Computed values

We ran r2SCAN+rVV10//rev-vdW-DF2 on Al(CH3CH(CH2)CH3)Cl adsorbed on Al-terminated θ-CuAl2(001) (remark: the same calculation in rev-vdW-DF2 missed its lab check) and found that its formation energy referenced to solid Al and gas-phase CH4, HCl and H2 is 0.60 eV.

We ran r2SCAN on nitrogen substituting for oxygen in amorphous InGaZnO4 with a low density of 5.53 g/cm³ (at an O site originally bonded to Ga at 1.81 Å, Ga at 1.90 Å, In at 2.14 Å, Fermi level at the conduction band minimum, against ½N2 and ½O2) (remark: a learned potential made the glass; not checked against measurements, and a related check on crystals missed; a single hole may be bound too weakly; one site in one model) and found that its energy of formation for charge state 0 is 4.51 eV.

When CH2CHCH(ads) on RhAl(110) with Al/Rh termination is calculated with rev-vdW-DF2 (remark: this method missed its lab check), the formation energy ΔEf with respect to gaseous CH4 and H2 is 3.22 eV.

We ran RPBE//rev-vdW-DF2 on adsorbed CHCCHCHC on the Mo–Si-terminated t-MoSi2(110) surface (t = tetragonal) (remark: the same calculation in rev-vdW-DF2 missed its lab check) and found that its formation energy ΔEf with respect to gaseous CH4 and H2 is 6.83 eV.

We ran rev-vdW-DF2 on adsorbed cyclo-C(CH2CH3)(O)CHCCHCHCH on the (0001) surface of ruthenium (remark: this method missed its lab check) and found that its ΔEf (vs. CH4(g), H2O(g), H2(g)) is 6.55 eV.

When cyclo[CH2CH2CH2CHCHCH] adsorbed on Mo/N-terminated β-Mo2N(001) is calculated with rev-vdW-DF2 (remark: this method missed its lab check), the formation energy ΔEf with respect to gaseous CH4 and H2 is 3.63 eV.

When an H interstitial defect near the Al2O3–GaN(0001) interface (3.7 Å into the amorphous Al2O3 from interface 1, the Ga face, (0001), of GaN against Al2O3, bonded to 1 O at charge +1, bonded to 1 Al at charge -1, Fermi level at the VBM of GaN, against H2 molecules) is calculated with r2SCAN (remark: one site in one model; its depth differs with its charge; not checked against measurements), the formation energy for a defect charge of +1 is -1.56 eV.

When a single Ir atom adsorbed on Ir(111) with 3.9 preadsorbed I atoms per nm² (1.03 nm² cell) is calculated with r2SCAN+rVV10//rev-vdW-DF2 (remark: the same calculation in rev-vdW-DF2 missed its lab check on clean surfaces), the ΔEf (reference: Ir(s)) is 1.73 eV and the E_ads − E_ads(clean surface), positive if weaker is -0.20 eV.

When O vacancy close to the Si(001)/Al2O3 interface (3.8 Å into the amorphous Al2O3 from interface 2, the lower (001) face of Si against Al2O3, at a site bonded to 3 Al, Fermi level at the VBM of Si, against O2 molecules) is calculated with HISS (remark: one site in one model; includes a wider rearrangement of the stack; not checked against measurements), the formation energy for a defect charge of 0 is 6.33 eV.

When substitutional F on the O site in amorphous In-Zn-O (In:Zn = 5:1) (at an O site originally bonded to Zn at 1.87 Å, Zn at 1.91 Å, In at 2.03 Å, Fermi level at the conduction band minimum, against ½F2 and ½O2) is calculated with HSE06 (relaxed in HSE06) (remark: a learned potential made the glass; not checked against measurements; one site in one model), the energy of formation for charge state +1 is -1.90 eV.

When substitutional N on the O site in amorphous In-Zn-O (In:Zn = 1:3) (at an O site originally bonded to Zn at 1.96 Å, Zn at 1.96 Å, Zn at 2.00 Å, Zn at 2.05 Å, Fermi level at the conduction band minimum, against ½N2 and ½O2) is calculated with HISS (remark: a learned potential made the glass; not checked against measurements, and a related check on crystals missed; a single hole may be bound too weakly; one site in one model), the energy of formation for charge state 0 is 4.89 eV.

When one N atom replacing one O atom in amorphous In-Ga-Zn oxide (In:Ga:Zn atomic ratio 2:1:3) (at an O site originally bonded to Zn at 1.88 Å, Zn at 1.92 Å, In at 2.04 Å, Fermi level at the conduction band minimum, against ½N2 and ½O2) is calculated with HISS (remark: a learned potential made the glass; not checked against measurements, and a related check on crystals missed; a single hole may be bound too weakly; one site in one model), the energy of formation for charge state 0 is 4.58 eV.